monoclinic ordered CdSe$_{0.5}$S$_{0.25}$Te$_{0.25}$ (Pm, No. 6) by TM => ΔH$_f$ -0.47 eV atom⁻¹
triclinic AuBaO$_4$ (P$\bar{1}$, No. 2) by DFT-PBEsol (remark: doubtful: it relaxed to a cell whose proportions differ from the given one's by over 8%) => ΔH$_f$ -1.08 eV atom⁻¹
B2 AlMo by MS2 => ΔH$_f$ 0.14 eV atom⁻¹
trigonal ordered ZnS$_{0.25}$Te$_{0.75}$ (P3m1, No. 156) by PET-OMat-S (machine-learned potential) => ΔH$_f$ -0.51 eV atom⁻¹
Ta4Si3GeS4 (I-42m) by r2SCAN+rVV10 => ΔH$_f$ -0.69 eV atom⁻¹
monoclinic SnCo (P2$_1$/m, No. 11) by PET-OMat-S (machine-learned potential) => ΔH$_f$ 0.05 eV atom⁻¹ [expt.: SnCo (P6/mmm): formation enthalpy = -30.1 kJ/mol (298 K)]
orthorhombic Tl$_2$BaSe$_4$ (Cccm, No. 66) by DFT (LDA) (remark: doubtful: it includes the strain energy of another functional's geometry) => ΔH$_f$ -0.71 eV atom⁻¹
rhombohedral ZnRb$_4$As$_2$ (R$\bar{3}$m, No. 166) by DFT-r2SCAN => ΔH$_f$ -0.57 eV atom⁻¹
monoclinic CoAsS$_4$ (C2/m, No. 12) by RPA@r2SCAN => ΔH$_f$ -0.36 eV atom⁻¹
tetragonal ordered Sn$_{0.25}$Ge$_{0.5}$Si$_{0.25}$S$_2$ (P$\bar{4}$, No. 81) by PET-OMat-S (machine-learned potential) => ΔH$_f$ -0.40 eV atom⁻¹
In2AlNSb2 (P3m1) by PET-OMat-S (machine-learned potential) => ΔH$_f$ 0.06 eV atom⁻¹
tetragonal In$_2$GeS (I$\bar{4}$2d, No. 122) by PET-MAD-S 1.6 (machine-learned potential) => ΔH$_f$ -0.33 eV atom⁻¹
tetragonal NiCoRh$_4$La$_2$B$_2$ (I4/mmm, No. 139) by DFT-PBEsol => ΔH$_f$ -0.55 eV atom⁻¹
monoclinic Ga$_4$In$_3$SbAs$_6$ (Cm, No. 8) by DFT-r2SCAN => ΔH$_f$ -0.36 eV atom⁻¹
rhombohedral PbCsSb (R3m, No. 160) by PET-OMat-S (machine-learned potential) => ΔH$_f$ -0.30 eV atom⁻¹
trigonal TaHfSi$_2$C$_4$ (P3m1, No. 156) by DFT-PBEsol => ΔH$_f$ -0.03 eV atom⁻¹
Mg2CuAl (Amm2) by DFT-HSE06 => ΔH$_f$ -0.06 eV atom⁻¹
triclinic ordered In$_{1.5}$Ga$_{0.5}$SSe$_2$ (P1, No. 1) by DFT-r2SCAN => ΔH$_f$ -0.70 eV atom⁻¹
IrPS (P213) by MACE-MPA-0 (machine-learned potential) => ΔH$_f$ -0.74 eV atom⁻¹
RbSrMg4 (F-43m) by WC => ΔH$_f$ 0.02 eV atom⁻¹
rhombohedral ordered Cs$_{0.5}$K$_{0.5}$Br$_{0.5}$I$_{0.5}$ (R3m, No. 160) by DFT-PBEsol => ΔH$_f$ -1.76 eV atom⁻¹
cubic Mo$_3$Nb (Fm$\bar{3}$m, No. 225) by DFT-HSE06 => ΔH$_f$ -0.09 eV atom⁻¹
K4SnGeSe2Te2 (Pm) by r2SCAN+rVV10 => ΔH$_f$ -0.92 eV atom⁻¹
BeMn3O6 (R3) by DFT-HSE06 => ΔH$_f$ -1.93 eV atom⁻¹